First-principles data

| compound | symmetry | case | theory | remark | result | observed |
|---|---|---|---|---|---|---|
| tetragonal MgScV₂N | P4/mmm | - | r2SCAN | - | ρ_0 × λ (∥ c) 10.76 10⁻¹⁶ Ω m² | - |
| rhombohedral In₂S₃ (indium sulphide) | R-3c | - | PET-OMAD-S (machine-learned potential) | - | lowest Γ-point phonon frequency excluding acoustic modes (imaginary reported as negative) 59.52 cm-1 | - |
| Ti3ZnAl2 | P4/mmm | - | PBEsol | - | DOS within ~0.4 eV of E_F 0.910 states/eV per atom | - |
| YSc2GaN4 | Pm | - | HSE06 | - | lowest Γ-point phonon frequency excluding acoustic modes (imaginary reported as negative) 94.19 cm-1 | - |
| tetragonal MoIr₃Al₂ | P4/mmm | - | HSE12s | - | theoretical band-gap energy 0.0 eV | - |
| orthorhombic La₂Zn₂Al₄SiGe | Amm2 | - | HSE06 | - | volume 20 Å³ per atom | - |
| SrPtAs | I41md | - | r2SCAN | - | DOS within ~0.2 eV of E_F 0.373 states/eV per atom; Drude ħω_p (rms average over x, y and z) 3.650 eV; ab-plane unscreened plasma frequency 3.834 eV; ħω_p,c 3.252 eV; mean ρ_0 × λ over crystal directions 21.32 10⁻¹⁶ Ω m²; basal-plane ρλ 18.76 10⁻¹⁶ Ω m² | - |
| orthorhombic TaW₃Mo₂ | Cmm2 | - | r2SCAN | - | volume 16 Å³ per atom | - |
| monoclinic InSb₃P₂As₂ | Cm | - | PET-OMAD-S (machine-learned potential) | - | E_f 0.1 eV/atom | - |
| YCu4Zn2 | I4/mmm | +0.75% biaxial strain in the (001) plane | PBEsol | - | volume 14 Å³ per atom | - |
| hexagonal ScZrN | P-6m2 | - | r2SCAN-L | - | DOS within ~0.2 eV of E_F 0.372 states/eV per atom | - |
| hexagonal CsBeAs | P-6m2 | - | HLE16 | - | average electron effective mass 0.44 m_e | - |
| orthorhombic Y₂Ni₂Ga | Immm | -1.5% biaxial strain in the (001) plane | PBEsol | - | lowest Γ-point phonon frequency excluding acoustic modes (imaginary reported as negative) 126.7 cm-1 | - |
| cubic K₂MgZnF₆ | Fm-3m | - | r2SCAN | - | largest normal-mode wavenumber at the simulation cell's Brillouin-zone center 526.0 cm-1; ΔH_mix relative to KZnF₃ (Pm-3m) and KMgF₃ (Pm-3m) 1.213 meV/atom | - |
| rhombohedral KYSSe | R3m | - | HISS | - | bulk modulus B_0 44 GPa | - |
| tetragonal Cu₆TaVSe₈ | P-4m2 | - | HSE06 | - | volume 23 Å³ per atom | - |
| orthorhombic Nb₃VSn₂ | Amm2 | on the lattice of HfNb3Sn2 | r2SCAN | - | DOS within ~0.2 eV of E_F 0.496 states/eV per atom | - |
| rhombohedral ScAuO₂ | R-3m | - | BEEF-vdW | - | elastic constant C13 93.13 GPa; elastic constant C33 321.9 GPa; elastic constant C44 19.70 GPa; Voigt-Reuss-Hill Poisson ratio ν_VRH 0.350; polycrystalline P-wave velocity 4.846 km/s; transverse sound velocity v_t of the polycrystalline aggregate 2.325 km/s | - |
| hexagonal AgCuV₂O₄ | P-6m2 | - | PBEsol | without LO-TO splitting | maximum zone-center phonon frequency (no LO-TO splitting) 700 cm-1 | - |
| tetragonal Al₄NAs₂Sb | I-4 | - | HISS+SOC | - | theoretical band-gap energy 1.0 eV | - |
| hexagonal Mn₃Pt | P6₃/mmc | - | PBEsol | - | DOS within ~0.2 eV of E_F 0.543 states/eV per atom | - |
| chalcopyrite copper gallium disulfide | I-42d | - | LDA | - | theoretical direct gap E_g,dir 0.785 eV | band gap 2.5 eV (chalcopyrite, 298 K, direct) |
| trigonal CsRb₂At₃ | P-3m1 | +1% biaxial strain in the (0001) plane | r2SCAN | - | lowest Γ-point phonon frequency excluding acoustic modes (imaginary reported as negative) 29.78 cm-1; average high-frequency dielectric constant 2.879; zero-frequency electronic refractive index (directional average) 1.697; birefringence Δn (n_e − n_o) 0.000 | - |
| monoclinic PtAg₄Sn | C2/m | - | r2SCAN | - | ⟨d⟩ from the Pt site to its 12 NNs 2.922 Å | - |
| matlockite-type SrFI | - | - | PBEsol | - | volume 26 Å³ per atom | - |
| YSc3O8 | Cm | - | r2SCAN | without LO-TO splitting | maximum zone-center phonon frequency (no LO-TO splitting) 951 cm-1 | - |
| orthorhombic Au₃Cu₂ | Immm | - | PBEsol | without LO-TO splitting | maximum zone-center phonon frequency (no LO-TO splitting) 198 cm-1 | - |
| cubic NbO₂ (niobium(IV) oxide) | Pa-3 | - | HSE06 | doubtful: a missing or small moment may come from starting with too little spin, or none | largest normal-mode wavenumber at the simulation cell's Brillouin-zone center 526.0 cm-1 | - |
| tetragonal Sn₄ZnTe₅ | I4 | - | PBEsol | - | DOS within ~0.2 eV of E_F 0.143 states/eV per atom; arithmetic mean of the Voigt and Reuss shear moduli 20.57 GPa; aggregate Young's modulus Y (VRH) 53.40 GPa; elastic constant C11 94.77 GPa; elastic constant C12 42.10 GPa; elastic constant C13 6.39 GPa | - |
| tetragonal ZrTi₂InB | P4/mmm | - | HISS | - | DOS within ~0.2 eV of E_F 0.442 states/eV per atom | - |
| rhombohedral Mg₅ZnTe₃Se₃ | R3 | - | GLLB-SC | - | theoretical band-gap energy 3.5 eV | - |
| NbMoN | P4/nmm | - | HSE06 | - | DOS within ~0.2 eV of E_F 0.248 states/eV per atom | - |